First-principles data

With DFT (PBEsol), we obtain for SnRuSr2O6 in I4/m, no. 87 (ε_[001] = +0.5%, uniaxial) a net magnetic moment of 0.20 μB per atom.
With DFT (PBE), we obtain for Be9V6Mn6Cu8 in Fm-3m a net magnetic moment of 0.44 μB per atom.